Simulation summary

N-on-O substitutional defect near the amorphous Al2O3/amorphous InGaZn4O7 heterointerface, 4-coordinated site (all Zn) in amorphous InGaZn4O7, 2.2 Å away from interface 1
functional: TASK
remark: one site in one model; shallow levels aren't counted; includes a wider rearrangement of the stack; a more oxidized form may be more stable
equilibrium charge state for EF = E_VBM of a-InGaZn4O7: 5 e
thermodynamically stable charge state for EF at the a-InGaZn4O7 CBM: -1 e